First-principles data

Calculations on the reaction HI* → H* + I* on Rh(111) precovered with 1.9 (MeCp) per nm² (1.57 nm² cell) with harmonic transition-state theory on r2SCAN+rVV10//rev-vdW-DF2 (remark: the same calculation in rev-vdW-DF2 missed its lab check on clean surfaces' barriers; the saddle is mainly another motion than the bond's breaking; the slab's lower magnetic state isn't used) yield a log10 of the backward rate constant in s⁻¹ (300 °C, per site at unit coverages) of -6.4. Calculations on the reaction SiH3CH3* → CH3* + SiH3* on Si-terminated IrSi(011) (axes b < a < c) precovered with 8.9 CH3 per nm² (supercell area of 1.57 nm²) with harmonic transition-state theory on RPBE//rev-vdW-DF2 (remark: the layer has a lower arrangement that the search missed; the barrier may be too high, as the path starts above the reactants' lowest state; counts from the reactant's rearranged layer; the top may be too high, as its layer is in a higher form than the reactant's; the barrier may be too low, as DFT didn't follow the whole path) yield a log10 of the backward rate constant in s⁻¹ (300 °C, per site at unit coverages) of 0.2 and a log10 of the reaction probability per collision from the gas (300 °C, if the layer doesn't block it) of -34.7. With harmonic transition-state theory on RPBE//rev-vdW-DF2, we obtain for SiH$_4$* dissociation to SiH$_3$* + H* on the (111) face of Si-terminated CoSi$_2$ carrying 1.8 PF$_3$ per nm² (supercell area of 1.12 nm²) a log10 of the backward rate constant in s⁻¹ (300 °C, per site at unit coverages) of 2.6 and a log10 of the reaction probability per collision from the gas (300 °C, if the layer doesn't block it) of -8.0. Calculations on the reaction SiH2Cl2* → SiHCl2* + H* on Si-terminated NbSi2(10-12) precovered with 7.8 CH3O per nm² (1.53 nm² cell) with harmonic transition-state theory on r2SCAN+rVV10//rev-vdW-DF2 (remark: the same calculation in rev-vdW-DF2 missed its lab check on clean surfaces' barriers; the surface itself rearranges; the saddle has no imaginary mode on a rigid slab; the layer rearranges into a higher form than its reference, and a lower one may exist) yield a log10 of the backward rate constant in s⁻¹ (300 °C, per site at unit coverages) of 5.7.